Computed values

With r²SCAN, we obtain for Pt7Ag9Ga2 (P3m1) a rigidity modulus of 44 GPa and an elastic modulus of 119 GPa.
Calculations on SrCaHf2O6 (Pmn21) with r2SCAN+rVV10 yield a rigidity modulus of 98 GPa and an elastic modulus of 247 GPa.
Calculations on Ba$_{6}$Mg$_{2}$CrTaMo$_{2}$O$_{18}$ (Immm) with r2SCAN+U yield a rigidity modulus of 88 GPa and an elastic modulus of 220 GPa.
With r²SCAN, we obtain for Mn4FeGeB2 (I4/mcm) a rigidity modulus of 109 GPa and an elastic modulus of 264 GPa.